Calculated properties

Formula & Symmetry & Functional & Enthalpy of formation [eV atom⁻¹] \\
\hline
CaPdCu3Bi & R3m & r2SCAN & -0.3 \\